[DFT-PBE] GaAlN2 in P3m1, (11-20) surface, 6.3 Å film: surface energy = 1.88 J/m2
[DFT-PBEsol] titanium niobium carbide (TiNbC₂) in R-3m, (11-20)-oriented surface, d_slab = 9.3 Å: surface energy = 3.73 J/m2